First-principles data

## zinc-blende GaAs [F-43m], Mg on Ga's site next to Sn on Ga's site, charge 0, atom: Mg with 4 As at 2.53 to 2.55 Å, part of the defect
r2SCAN meta-GGA results
QTAIM atomic charge of Mg in the ground state: 1.53 e

## amorphous InGaZnO4 with an amorphous SiO2 overlayer (model #2), In atom (bonded to 1 N at 2.10 Å and 4 O at 2.14 to 2.18 Å; bonded to the added N; 0.1 Å into the amorphous InGaZnO4 from the interface) at an O vacancy with added N (charge 0; spin moment 1 μB; 1.8 Å into the amorphous SiO2 from the interface) in a stack
r2SCAN ΔSCF on HSE06 geometries results
remark: atoms' shifts narrowly missed their lab check; one small model of the interface; the mean of any spin-split line
ΔE_B(In 3d) relative to the same atom in the defect-free system: -0.20 eV

## fluorinated monoclinic HfO2(-111), with 18.3 F per nm², after 2.3 exchanges per nm² of O for 2 F, one impact of a neutral 25 eV Ar atom, incident along the normal, on a line that passes 1.32 Å from F 1.0 Å above the top and 0.56 Å from Hf 0.5 Å below the top, slab at 0 K, depths below the host's highest atom, negative above it
r2SCAN molecular dynamics results
remark: the total energy wasn't well conserved; one trajectory, not a mean
potential energy gain after 1.2 fs: -0.02 eV
potential energy gain after 7.1 fs: 0.10 eV
potential energy gain after 13 fs: 1.11 eV
potential energy gain after 19 fs: 3.97 eV
potential energy gain after 26.9 fs: 6.06 eV
potential energy gain after 32.9 fs: 11.26 eV

## all-amorphous HfO2-on-SiO2 stack, O atom (bonded to 1 O at 1.45 Å and 3 Hf at 2.19 to 2.27 Å; bonded to the added O; 3.0 Å into the amorphous HfO2 from the interface) at interstitial O (charge 0; 3.4 Å into the amorphous HfO2 from the interface) in a stack
HSE06 ΔSCF results
remark: atoms' shifts narrowly missed their lab check; one small model of the interface
ΔE_B(O 1s) relative to the same atom in the defect-free system: 3.28 eV

## SiC [F-43m], Ga on Si's site at the Si core of the 30° Shockley partial, Burgers vector 1/6⟨112⟩, line along ⟨110⟩, glide plane (111), core structure: glide set, with its core atoms paired along the line, one defect per 12.3 Å of line
r2SCAN meta-GGA results
nearest-neighbour distance of Ga in the bulk, charge state -1: 2.00 Å
Löwdin atomic charge on Ga in the bulk (q = -1): 0.53 e

## amorphous In-Zn oxide (In:Zn = 1:2), O atom (bonded to 2 In and 2 Zn; 2.99 Å from the defect) at interstitial H (charge -1; as H on metal; nearest metals Zn at 1.6 Å, Zn at 1.8 Å, Zn at 2.5 Å, In at 2.9 Å and Zn at 3.3 Å)
r2SCAN meta-GGA results
remark: not checked against measurements; a learned potential made the glass; usually not the lowest form at this charge; without the cell's charged background, about 0.2 eV higher per unit of positive charge; with the core hole its sign may differ
ΔE_B(O 1s, initial state) with respect to the pristine-film O average: -0.07 eV
ΔE_B(O 1s, initial state) with respect to the same site in the defect-free cell: -0.01 eV

## substitutional F at the O site in a-InGaZnO with In:Ga:Zn = 10:1:1, at an O site originally bonded to Ga at 1.86 Å, In at 2.18 Å, In at 2.24 Å, In at 2.28 Å
HSE06 hybrid DFT results
remark: a learned potential made the glass; not checked against measurements; one site in one model; includes a lasting rearrangement of the glass
Fermi level, counted upwards from the conduction band minimum, at which the ion takes two electrons and parts into a neutral O vacancy and a distant ion (charge +1): 0.71 eV

## boron nitride [F-43m], V substituting for B at an undissociated screw dislocation, Burgers vector 1/2⟨110⟩, line along ⟨110⟩, lowest core structure found, one defect per 10.2 Å of line
r2SCAN meta-GGA results
nearest-neighbour distance of V in the bulk, charge state 0: 1.82 Å
Löwdin atomic charge on V in the bulk (q = 0): 1.09 e
Hirshfeld magnetic moment of V in the bulk in charge state 0: 1.65 μ_B
relaxation volume Ω_rel in the bulk for charge state 0: 11.0 Å^3

## amorphous indium gallium oxide with an atomic In:Ga ratio of 1:1, O atom (bonded to 4 In; 2.94 Å from the defect) at an O vacancy holding one H (charge -1; as H on metal; the missing O was bonded to 2 In and 1 Ga; nearest metals Ga at 1.9 Å, In at 2.3 Å, In at 2.5 Å, In at 3.6 Å and Ga at 3.7 Å)
HSE06 on r2SCAN geometries results
remark: such values missed their lab check; a learned potential made the glass; it may ionize in a larger cell; metals trap two of the electrons, and in HSE06 such forms are almost never as stable as charge +1; the sign means little, as η is near 1
¹⁷O quadrupolar coupling constant C_Q: -1.84 MHz

## α-gallium nitride, Va_N-As_N complex, net spin 0 μB at charge +3 and 1 μB at charge +2, in a metastable form at charge +2
DD-r2SCAN results
remark: one charge is never the lowest (negative U); such values missed their lab check
E_rel (q = +3, from the q = +2 geometry): 0.84 eV
HR factor, q = +3, starting at the q = +2 geometry: 39
effective phonon energy ħΩ in charge state +3, along the +3/+2 configuration coordinate: 18 meV
E_rel (q = +2, from the q = +3 geometry): 0.94 eV
HR factor, q = +2, starting at the q = +3 geometry: 41
effective phonon energy ħΩ in charge state +2, along the +3/+2 configuration coordinate: 20 meV

## reaction Cu(hfac)(cod)* → Cu(CF3C(O)CC(CF3)O)(cod)* + H* on Al/Cu-terminated θ-CuAl2(101), cod: 1,5-cyclooctadiene, hfac: hexafluoroacetylacetonate
harmonic transition-state theory on RPBE//rev-vdW-DF2 results
remark: the surface itself rearranges; the barrier may be too low, as DFT didn't follow the whole path; a much lower path may exist; it probably has a faster way to split
200 °C forward rate constant, log10(k/s⁻¹): -3.6
300 °C forward rate constant, log10(k/s⁻¹): -0.5
400 °C forward rate constant, log10(k/s⁻¹): 1.7
log10 of the reverse rate constant in s⁻¹ at 300 °C, per site at unit coverages: 4.6
common logarithm of the reaction probability per molecule striking the surface from the gas at 300 °C: -17.6

## unpassivated (10-10) face of wurtzite ZnO, ordered monolayer of the alcohol C12H26O (R-OH → RO* + H*, R = dodecyl, H* on a surface anion), 4.47 molecules per nm², 3 per cell
rev-vdW-DF2 results
remark: this kind of calculation missed its lab check; such tilts were far too large; protons moved, so the layer isn't quite the equation's product
average inclination of the tails to the substrate normal: 39.7 deg

## solid Ni(hfac)2(MeCN)2, molecular crystal, space group Cmce, 2 formula units per primitive cell
rev-vdW-DF2 results
Ni-N bond length (avg.): 2.001 Å
Ni-O bond length (avg.): 2.027 Å
closest approach of oxygen and hydrogen atoms in different molecules: 2.38 Å
shortest intermolecular carbon–carbon contact distance: 3.31 Å
closest approach of nitrogen and carbon atoms in different molecules: 3.34 Å
closest approach of nickel and carbon atoms in different molecules: 4.11 Å

## substrate-free ZrO2 film 6 cation layers thick, cut parallel to the (001) plane of the tetragonal P42/nmc crystal, indexed on a 3.6 × 3.6 × 5.2 Å cell, with 1 × (O replaced by 2 F) on each face per 26 Å² cell
HSE06 on r2SCAN+rVV10 geometries results
remark: not checked against measurements; the film left that phase as it relaxed, and what it became depends on the search; the bare film is only metastable
E_sub per substitution of 2 F for one O on the pristine slab, using HF and producing H2O (negative when energetically favoured): -2.689 eV

## nickel disilicide [Fm-3m], Cu randomly substituted for Si, 5.8 per 100 lattice sites, or 9% of the Si sites
DFT (PBEsol) results
Fermi-level DOS per atom: 0.21 states/(eV atom)

## Ru2Al3 [I4/mmm], Si diffusion via vacancies, starting from Si on Ru's site and a vacancy of Ru, whose lowest pair has Si moved to Al's site
optB86b-vdW on r2SCAN geometries results
remark: the same calculation in r2SCAN missed its lab check; may not be converged with the cell's size; an upper bound
activation energy of diffusion at a fixed vacancy concentration: 2.00 eV

## cation–anion codoped Pca2₁ Hf0.5Zr0.5O2 (La on 3.12% of cation sites, H on 1.56% of anion sites), stress-free, one quasi-random Zr16Hf15LaO63H cell
HSE06 hybrid DFT results
remark: not checked against measurements
Hill average of the bulk modulus, K_H: 208 GPa
isotropic aggregate shear modulus, (G_V + G_R)/2: 109 GPa

## the reaction N2O* → NO* + N* on Mo(110) precovered with 2.3 (EtCp) per nm², 1.75 nm² cell
harmonic transition-state theory on RPBE//rev-vdW-DF2 results
remark: an adsorbed state may be short-lived; it may split as it lands
200 °C forward rate constant, log10(k/s⁻¹): 7.6
300 °C forward rate constant, log10(k/s⁻¹): 8.6
400 °C forward rate constant, log10(k/s⁻¹): 9.3

## gaseous GeCl(NH2)2, name: diamidochlorogermanium
G0W0@ωB97X-D3(BJ)//ωB97X-D3(BJ) results
remark: not checked against measurements
ionization energy of occupied level 1, counted from the highest, degenerate levels grouped: 8.5 eV
ionization energy of occupied level 2, counted from the highest, degenerate levels grouped: 10.3 eV
ionization energy of occupied level 3, counted from the highest, degenerate levels grouped: 10.5 eV
ionization energy of occupied level 4, counted from the highest, degenerate levels grouped: 11.2 eV
ionization energy of occupied level 5, counted from the highest, degenerate levels grouped: 11.5 eV
ionization energy of occupied level 6, counted from the highest, degenerate levels grouped: 11.8 eV

## CH3I bound to the Si-terminated (210) face of HfSi (unit cell with b < c < a)
detailed balance with unit sticking on rev-vdW-DF2 results
remark: this method missed its lab check on binding energies
base-10 logarithm of the desorption rate constant in s⁻¹ at 200 °C: 5.3
base-10 logarithm of the desorption rate constant in s⁻¹ at 300 °C: 7.0
base-10 logarithm of the desorption rate constant in s⁻¹ at 400 °C: 8.1

## Si(100)-(2×1), with one H on each dimer atom, etch step (*Si)2(*SiH)SiH + HCl(g) → (*Si)2SiHCl + *SiH2 (HCl breaking the Si-Si dimer bond; biaxially strained by +2%), 1.23 nm² cell
rev-vdW-DF2//r2SCAN+rVV10 results
remark: not checked against measurements
E_ads of the reactant (negative if bound): -0.21 eV

## oxygen interstitial defect in a-In-Ga-O, In/Ga = 1/5, at a site where it rests at charge 0 as a peroxide ion, with O bonded to Ga at 2.00 Å, Ga at 2.09 Å, and O bonded to Ga at 1.87 Å, Ga at 1.99 Å, Fermi level at the conduction band minimum, against ½O2
HSE06 (relaxed in HSE06) results
remark: a learned potential made the glass; not checked against measurements, and a related check on crystals missed; one site in one model; includes a lasting rearrangement of the glass
E_f (q = 0): 1.12 eV

## aqueous cleavage of the Ti-N bond of Ti(OH)3-NHTi(OH)3 (a cluster model of the oxidised surface of a nitride of Ti) by water (helped by NH3), 3 further explicit waters, etchant at 1 mol/L, hydrolysis
ωB97M-V/SMD//B3LYP-D4 results
remark: this method missed its lab check; the change with temperature is unreliable; the metal has fewer neighbors than in many solids, so may react far more easily than its film; the metal may hold too few waters; ωB97M-V's barriers on metals are below measured ones; forms with a further bridge, which can be much lower, were left out
ΔG‡ at 80 °C (maximum rise in G from the reactants or any prior minimum): 15.3 kJ mol⁻¹
base-10 logarithm of the per-bond Eyring rate in s⁻¹ at 80 °C and an etchant concentration of 1 mol L⁻¹: 10.6

## tetragonal magnesium fluoride, Fe_i center
r2SCAN meta-GGA results
remark: a lower state may be missing; the guest may have taken a host atom's site
number of unpaired electrons in the -1 charge state: 3
on-site magnetic moment of Fe in the -1 charge state, integrated over the PAW sphere: 2.94 μ_B

## the reaction Ru(dmbd)(CO)3(g) + 5/4 CH3OH(g) → Ru(s) + 5/4 dmbd(g) + 3/2 CO2(g) + 5/4 HCHO(g), dmbd: 2,3-dimethylbutadiene
ωB97M-V with measured sublimation enthalpies results
remark: this method missed its lab check
ΔH(298 K) of reaction: 0.02 eV

## amorphous gallium zinc oxide with an atomic Ga:Zn ratio of 1:5, Zn atom (bonded to 3 O; to 4 O without the defect; 1.77 Å from the defect) at an O vacancy (charge 0; the missing O was bonded to 4 Zn; nearest metals Zn at 1.3 Å, Zn at 1.7 Å, Zn at 1.8 Å, Zn at 2.9 Å and Zn at 3.5 Å)
r2SCAN meta-GGA results
remark: not checked against measurements; a learned potential made the glass; with the core hole its sign may differ
ΔE_B(Zn 1s, initial state) with respect to the pristine-film Zn average: 0.47 eV
ΔE_B(Zn 1s, initial state) with respect to the same site in the defect-free cell: 0.71 eV

## porous organosilicate glass (SiCOH) with two methyl groups to three Si (modelled as Si27C18O45H54), reaction Si-CH3 + CH3OH → Si-OCH3 + CH4 of one molecule with one Si-CH3 bond, at one 1.84 Å bond picked for a low transition state, with the attacked Si bonded to 3 O and 1 C, and the leaving C to 3 H and 1 Si at angles of 111°, 111° and 112° to the bond
r2SCAN+rVV10 results
remark: the glass is a bond-switching model
calculated Γ-point band gap of the cell before the molecule is introduced: 6.22 eV
calculated zone-center band gap of the supercell with the intact molecule next to the reaction site: 4.98 eV
calculated Γ-point band gap of the cell at the transition state: 5.24 eV
calculated Γ-point electronic gap of the cell in the reaction's final state: 5.92 eV

## amorphous phase of In-Ga-Zn-O with 2:3:1 cation stoichiometry, 11 O atoms (those within 4 Å of the defect) at an O vacancy (charge 0; the missing O was bonded to 2 In and 1 Ga; nearest metals Ga at 1.5 Å, In at 2.4 Å, In at 2.5 Å, Zn at 2.9 Å and Ga at 2.9 Å)
r2SCAN meta-GGA results
remark: not checked against measurements; a learned potential made the glass
site-averaged initial-state O 1s CLBE shift relative to the same sites without the defect: -0.01 eV

## SiO2 on the polar planes of GaN, O atom (bonded to 3 Si at 1.76 to 1.79 Å; 2.4 Å from the defect's centre; 1.3 Å into the amorphous SiO2 from the interface at the N face (000-1) of GaN) at an O vacancy (charge +2; 2.7 Å into the amorphous SiO2 from the interface at the N face (000-1) of GaN) in a stack
HSE06 ΔSCF results
remark: atoms' shifts narrowly missed their lab check; one small model of the interface
ΔBE(O 1s) vs. the interior mean of defect-free amorphous SiO2: 2.57 eV

## HZO [Pc], Va_O-Ga_Hf complex, on the O site with 2 Hf + 1 Zr neighbours at a mean 2.11 Å, net spin 0 μB at charge +1 and 1 μB at charge 0, in a metastable form at charge +1
HISS results
remark: one charge is never the lowest (negative U); the host also self-traps holes; such values missed their lab check
PL FWHM (0 K, hole capture, initial charge 0): 0.58 eV

## GeSe2 with an amorphous structure, reaction Ge-Se + HF → Ge-F + H-Se of one molecule with one Ge-Se bond, at one 2.37 Å bond picked as typical, with the attacked Ge bonded to 4 Se, and the leaving Se to 2 Ge at an angle of 98° to the bond
r2SCAN+rVV10 results
remark: a learned potential made the glass; the highest of 2 saddles
zero-point energy correction to the transition-state energy relative to the free gas and the empty glass: -0.06 eV

## hydroxylated α-Al2O3(0001), with 15.3 bridging OH per nm², band of the C-C stretch of CH2 bonded to C and Ru (mixed with the umbrella of CH3 bonded to C; scissor of CH2 bonded to C and Ru; the higher in wavenumber of 2 such; one mode per cell) at the reacting site after the step Ru(dmbd)(CO)3 → Ru(dmbd)(CO)2* + CO (dmbd = 2,3-dimethylbutadiene), 1.4 nm² cell
r2SCAN+rVV10 results
remark: not checked against measurements; the product may have lower forms
infrared intensity I_⊥ (per cell, field perpendicular to the surface plane): 0.0 km/mol